First-principles data

At the PBEsol level, tetragonal Cu2 Se4 Si1 [I4̄2m] shows a ΔHf of -0.22 eV per atom.
At the HSE06 level, NbMoW4CN5 [Pm] shows a ΔHf of -0.33 eV per atom.